{"compound": "PaPu3Se8Tl3", "space_group": "R-3m", "method": "r2SCAN+rVV10", "me* in the ab plane [m_e]": 22}
{"compound": "Pa2Se5Tl2", "space_group": "Cmce", "method": "r2SCAN+rVV10", "electron effective mass along the c axis [m_e]": 2.1, "effective mass of electrons along the crystallographic b axis [m_e]": 5.8, "me* along a [m_e]": 12}